First-principles data

Sr4GeAs4 [P-43n] by r2SCAN+rVV10 → maximum directional lattice thermal conductivity at 300 K from the Boltzmann transport equation with r2SCAN 1.89 W/(m K)
stannite-type silver zinc tin sulfide by r²SCAN → maximum directional lattice thermal conductivity at 300 K from the Boltzmann transport equation with r2SCAN 1.60 W/(m K), relative increase in r²SCAN κ_lat at T = 300 K on removing phonon-isotope scattering 0.81 %
Sr3Sc(BO3)3 [R-3] by r²SCAN → maximum directional lattice thermal conductivity at 300 K from the Boltzmann transport equation with r2SCAN 2.33 W/(m K)
TlLaF4 [Pnma], temperature: 300 by r²SCAN → maximum directional lattice thermal conductivity at 300 K from the Boltzmann transport equation with r2SCAN 1.31 W/(m K), r2SCAN-BTE orientationally averaged lattice thermal conductivity at 300 K in the isotopically pure limit 0.95 W/(m K), Γ_4ph/Γ_total of heat-carrying phonons at 300 K (r2SCAN, BTE) 23.0 %, mean free path above which phonons carry half of the heat at 300 K (Boltzmann transport, r²SCAN) 2.4 nm, aa component of the lattice thermal conductivity tensor at 300 K (BTE with r2SCAN force constants) 0.93 W/(m K), r2SCAN lattice thermal conductivity κL in the b direction at 300 K from the phonon Boltzmann equation 1.31 W/(m K)